First-principles data

LDA run on hexagonal Ga6Fe6Mg (#191) (remark: doubtful: it includes the strain energy of another functional's geometry) finished: formation enthalpy = -0.21 eV per atom
LDA run on VReS4 (P-6m2) (remark: doubtful: it includes the strain energy of another functional's geometry) finished: formation enthalpy = -0.79 eV per atom
PBE+U run on triclinic CrSr2TeO6 (#2) finished: formation enthalpy = -2.47 eV per atom
PBE+D3 run on rhombohedral SnZnO3 (#155) (remark: doubtful: it includes the strain energy of another functional's geometry) finished: formation enthalpy = -1.68 eV per atom
PBEsol run on cubic SnSb (#216) finished: formation enthalpy = 0.25 eV per atom
SCAN run on tetragonal MgBaPCl (#129) (remark: doubtful: it includes the strain energy of another functional's geometry) finished: formation enthalpy = -1.49 eV per atom
LDA run on tetragonal In5CuSe8 (#111) finished: formation enthalpy = -0.48 eV per atom
r2SCAN+rVV10 run on tetragonal SnPbCs2I6 (#123) finished: formation enthalpy = -1.32 eV per atom
LDA run on orthorhombic ordered W0.25Mo0.75S2 (#44) (remark: doubtful: it includes the strain energy of another functional's geometry) finished: formation enthalpy = -1.17 eV per atom
r2SCAN run on GeSiCSn (R3m) (remark: doubtful: it includes the strain energy of another functional's geometry) finished: formation enthalpy = 0.28 eV per atom
PBEsol run on orthorhombic Pt2TaY (#38) finished: formation enthalpy = -0.75 eV per atom
revTPSS run on trigonal PdPtSbCd (#156) (remark: doubtful: it includes the strain energy of another functional's geometry) finished: formation enthalpy = -0.26 eV per atom
BLYP run on orthorhombic Zr2PbCaO6 (#25) (remark: doubtful: it includes the strain energy of another functional's geometry) finished: formation enthalpy = -2.94 eV per atom
rev-vdW-DF2 run on monoclinic VTiTa2C4 (#10) (remark: doubtful: it includes the strain energy of another functional's geometry) finished: formation enthalpy = -0.71 eV per atom
PBE run on cubic perovskite PbSnO3 (Pm-3m) finished: formation enthalpy = -1.35 eV per atom
MACE-MPA-0+D3(BJ) (machine-learned potential) run on tetragonal TaScBa2O6 (#123), P4/mmm order with 67% unlike pairs finished: formation enthalpy = -3.39 eV per atom
PBE+D3(BJ) run on trigonal Ga3InTeSe3 (#156) finished: formation enthalpy = -0.46 eV per atom
PBE run on hexagonal MoW2N3 (#187) (remark: doubtful: it includes the strain energy of another functional's geometry) finished: formation enthalpy = -0.17 eV per atom
PET-OMat-S (machine-learned potential) run on cubic GaAuScLu (#216) finished: formation enthalpy = -0.70 eV per atom
optB88-vdW run on 1T-HfSe2 (P-3m1) finished: formation enthalpy = -1.43 eV per atom
PBE+D3(BJ) run on orthorhombic CsCNS (#62) (remark: doubtful: it includes the strain energy of another functional's geometry) finished: formation enthalpy = -0.53 eV per atom; vs measured: formation enthalpy -50 kcal/mol (298 K, thiocyanate)
PBEsol run on orthorhombic TiMgB4 (#47) finished: formation enthalpy = -0.57 eV per atom
PBE run on AuAgGa2 (Fm-3m) finished: formation enthalpy = -0.03 eV per atom
PBE run on tetragonal Fe7MnN2 (#123) finished: formation enthalpy = -0.02 eV per atom